As measured, InN (P63mc) has an electron affinity of 5.8 eV (approximate). Calculations on the wurtzite InN (10-10) surface (#186) (12.3 Å film) with DFT-PBEsol yield an electron affinity of 4.98 eV.
Calculations on the GeSiO4 (010) surface (#7) (21.2 Å film) with PBE0@PBE yield an electron affinity of 4.16 eV.
Calculations on a 2D sheet of InBiSe3 (#160) (3 layers) with DFT (LDA) (remark: doubtful) yield an electron affinity of 4.83 eV.
With r2SCAN+rVV10, we obtain for a 2D sheet of PbBr2 (#156) (4 layers) (remark: doubtful) an electron affinity of 4.15 eV.
With r2SCAN+D3(BJ)-ATM, we obtain for the Ga5PAs4 (11-20) surface (#160) (8.1 Å film) an electron affinity of 3.92 eV.
With HSE06@PBE, we obtain for a (11-20) film of MgZnO2 (about 8 Å thick ({110} on the underlying cubic axes)) an electron affinity of 3.29 eV.
Calculations on the orthorhombic BaCl2 (001) surface (14.0 Å film) with DFT-r2SCAN yield an electron affinity of 1.16 eV.
Calculations on the ZnGaInO4 (11-20) surface (#160) (6.6 Å film) with vdW-DF-cx yield an electron affinity of 4.81 eV.
With DFT-r2SCAN, we obtain for the Ga2In3P2As3 (11-20) surface (#160) (8.3 Å film) an electron affinity of 3.81 eV.
With rSCAN, we obtain for the Ga2CaSb2 (11-20) surface (#166) (4.4 Å film) an electron affinity of 3.48 eV.
With DFT-PBE, we obtain for the ScKBr4 (010) surface (#65) (5.3 Å film) an electron affinity of 3.86 eV.
Calculations on the Bi2O2Se (101) surface (#139) (7.4 Å film) with DFT-r2SCAN yield an electron affinity of 2.76 eV.
With DFT (LDA), we obtain for a 2D sheet of ReVSe3S (remark: doubtful) an electron affinity of 4.28 eV.
With DFT (LDA), we obtain for the SnAlSrH (11-20) surface (#156) (8.9 Å film) an electron affinity of 3.72 eV.
With DFT-PBEsol, we obtain for the (010) surface of Si2N2O (Cmc21) (5.5 Å film) an electron affinity of 3.80 eV.
Calculations on a 2D sheet of B2CSe (#160) (1 layer) with rev-vdW-DF2 (remark: doubtful) yield an electron affinity of 3.82 eV.